Q: What does HSE give for the (110) surface of galena (PbS) (Fm-3m) (4.3 Å film)?
A: The ionization potential is 5.29 eV.
In the lab, PbS (Fm-3m) shows an ionisation energy of 5 eV (photoemission threshold).

Task: estimate the HSE result for zinc-blende indium nitride(1 1 0) surface (thickness t = 10.6 Å).
Answer: ionization potential 5.86 eV